rhombohedral TmCuO$_2$ [R$\bar{3}$m] by r²SCAN → enthalpy of formation -2.7 eV atom⁻¹
monoclinic TiSi$_2$O$_6$ [C2/c] by r²SCAN → enthalpy of formation -3.1 eV atom⁻¹
hexagonal Hf$_3$Co$_2$In$_3$ [P$\bar{6}$2m] by GGA-PBEsol → enthalpy of formation -0.4 eV atom⁻¹
rhombohedral YSb$_3$Te$_6$ [R3m] by r²SCAN+rVV10 → enthalpy of formation -0.5 eV atom⁻¹